According to ωB97X-D3(BJ), the gas-phase conversion of WH3(O)F to WH4(O) via protonolysis by H2 with release of HF has a reaction entropy at 298 K and 1 bar of 26.9 J/(mol K) and a zero-point contribution to the reaction enthalpy of 6.7 kJ/mol.